{"formula": "Pm-3m TaIr3(110) on R-3m La2GeI2(0001)", "xc": "r²SCAN+rVV10 with HSE06 band edges", "remark": "this method failed a lab check: a barrier's change between two metals on one substrate", "electron barrier [eV]": -0.03, "hole barrier [eV]": 0.67}
{"formula": "Pm-3m LaSn3(110) on P21/c As2Se3(010)", "xc": "r²SCAN+rVV10 with HSE06 band edges", "remark": "this method failed a lab check: a barrier's change between two metals on one substrate", "electron barrier [eV]": 0.99, "hole barrier [eV]": 0.98}
{"formula": "Cu(111)/Pr2O2S(0001) contact", "xc": "r²SCAN+rVV10 with HSE06 band edges", "remark": "this method failed a lab check: a barrier's change between two metals on one substrate; 4f levels left out", "electron barrier [eV]": 1.36, "hole barrier [eV]": 2.52}
{"formula": "diamond(001) contacted by NbZn3", "xc": "r²SCAN with HSE06 band edges", "remark": "this method failed its lab check", "electron barrier [eV]": 3.74, "hole barrier [eV]": 1.55}
{"formula": "YGa on 3C-SiC(110)", "xc": "r²SCAN with HSE06 band edges", "remark": "this method failed its lab check", "electron barrier [eV]": 0.42, "hole barrier [eV]": 1.80}
{"formula": "a-Nb0.9Mg0.1O2.01N0.22 deposited on GaN", "xc": "r²SCAN with hybrid band edges", "remark": "a learned potential made the glass; this method failed a lab check: barrier for electrons", "electron barrier [eV]": 0.626}
{"formula": "MoC(10-10)/RuSe2(100) contact", "xc": "r²SCAN+rVV10 with HSE06 band edges", "remark": "this method failed a lab check: a barrier's change between two metals on one substrate", "electron barrier [eV]": -0.10, "hole barrier [eV]": 1.33}
{"formula": "ScB2(0001)/ilmenite-type CaSnO3(0001) contact", "xc": "r²SCAN+rVV10 with HSE06 band edges", "remark": "this method failed a lab check: a barrier's change between two metals on one substrate", "electron barrier [eV]": -0.57, "hole barrier [eV]": 5.37}
{"formula": "Ti6Ge5(011)/CsH(111) contact", "xc": "r²SCAN+rVV10 with HSE06 band edges", "remark": "this method failed a lab check: a barrier's change between two metals on one substrate", "electron barrier [eV]": 2.60, "hole barrier [eV]": 0.62}
{"formula": "AlGaSb2(001) contacted by W2B", "xc": "r²SCAN with HSE06 band edges", "remark": "this method failed its lab check", "electron barrier [eV]": 0.48, "hole barrier [eV]": 0.37}
{"formula": "amorphous BeSiO3 on 4H-SiC", "xc": "r²SCAN with hybrid band edges", "remark": "a learned potential made the glass; this method failed a lab check: barrier for electrons", "electron barrier [eV]": 2.472}
{"formula": "Co2MnAl(100)/SrS(100) contact", "xc": "r²SCAN+rVV10 with HSE06 band edges", "remark": "this method failed a lab check: a barrier's change between two metals on one substrate", "electron barrier [eV]": 0.71, "hole barrier [eV]": 2.71}